{"compound": "RbNa2Bi", "space_group": "No. 59", "method": "HSE", "calculated min. direct gap [eV]": 0.248}
{"compound": "CsRb3K2Bi2", "space_group": "P3m1", "system": "neutral K-on-Rb antisite (next to 4 Bi, 1 Cs, 3 K and 3 Rb), 32-atom cell, from the pure elements", "method": "vdW-DF-cx", "remark": "doubtful: it includes the strain energy of another functional's geometry", "formation energy [eV]": 0.1}
{"compound": "Ca2MgS3", "space_group": "Immm", "system": "(010) surface, 13.8 Å film", "method": "rMS-RPBEl", "remark": "doubtful: it includes the strain energy of another functional's geometry", "E_surf [J/m²]": 0.3}
{"compound": "TiFe2Co5", "space_group": "No. 139", "method": "GGA-PBEsol", "electronic DOS in a window of about ±0.4 eV centered on the Fermi energy [states/eV per atom]": 1.034, "spin polarisation in the vicinity of the Fermi level [%]": -61.41, "maximum spin magnetic moment on a single atom [μB]": 2.667}